formula & space group & system & functional & ionization energy [eV] & experiment \\
\hline
trigermanium tetranitride (Ge$_3$N$_4$) & - & thin film exposing the (0001) face, thickness ≈ 8 Å, As substituted for the outermost N & HSE06@PBE & 6.36 & - \\
BeMgO$_2$ (11$\bar{2}$0) surface & P3m1, trigonal & 7.6 Å thick film & LDA & 5.68 & - \\
HgZn3S4 & Cm & (010) surface, 5.8 Å film & PBEsol+D3(BJ) & 6.11 & - \\
ZnCdO2 & P4/mmm & (110) surface, 9.0 Å film & r2SCAN+D4 & 4.65 & - \\
MgHfN$_2$ (110) surface & I$\bar{4}$2d, tetragonal & 5.1 Å thick film & PBE & 3.85 & - \\
HfZrSe4 & C2/m & sheet, 3 layers & PBEsol & 5.45 & - \\
CuPt-ordered InAlP$_2$ (11$\bar{2}$0) surface & - & 6.1 Å thick film & optB88-vdW & 5.64 & - \\
2H-molybdenum(IV) telluride & P6$_3$/mmc, hexagonal & 2D sheet, 3-layer & r2SCAN+rVV10 & 4.99 & MoTe2 (P63/mmc): ionisation energy = 4.9 eV ((0001) face, photoemission) \\